Simulation summary

Ta3WN4 in P-6m2, no. 187 by LDA (VWN) => mean density of states in a window of roughly ±0.2 eV centred on EF 0.301 states/eV per atom
BaCu in Cmcm, on the lattice of BaZn by N12 => mean density of states in a window of roughly ±0.2 eV centred on EF 0.875 states/eV per atom, average vF 3.675 10⁵ m/s